{"formula": "hcp Ru(0001) capped with MnP-type NiSi(010)", "case": "listed from the bottom up, matched at 13:3 surface cells, strained by up to 2.8%, each crystal's close-packed rows turned from the last one's by 3°", "xc": "PBEsol", "remark": "the same calculation in r2SCAN missed its lab check; an idealized interface; a lower structure may exist", "work of adhesion of NiSi on Ru [J m⁻²]": 4.57}
{"formula": "coincidence interface of Ir(111) with Ti(0001)", "case": "matched at 16:13 surface cells, rotated by 13.9°, Ti strained by 2.7% and 2.7%", "xc": "r2SCAN", "remark": "this method missed its lab check; an idealized interface; the interface's composition is only metastable", "work of adhesion of the interface [J m⁻²]": 5.67}
{"formula": "C54 TiSi2(001) / 3 atomic planes of Ta-terminated rock-salt TaN(111) / bcc Mo(110) junction", "case": "listed from the bottom up, matched at 6:14:16 surface cells, strained by up to 2.5%, each crystal's close-packed rows turned from the last one's by 18° then 0°, with a the shortest axis and c the longest", "xc": "PBEsol", "remark": "the same calculation in r2SCAN missed its lab check; an idealized interface", "work of adhesion (between the lower TiSi2 and the TaN) [J/m²]": 4.57, "Wad between the TaN and the upper Mo [J m⁻²]": 6.00}
{"formula": "the fcc Rh(111) / 2 atomic planes of bcc W(110) / fcc Rh(111) junction", "case": "listed from the bottom up, matched at 6:5:6 surface cells, strained by up to 2.6%, each crystal's close-packed rows turned from the last one's by 19° then 19°, the two leads aligned", "xc": "PBEsol", "remark": "the same calculation in r2SCAN missed its lab check; an idealized interface", "work of adhesion between the tungsten and the upper rhodium [J m⁻²]": 5.39}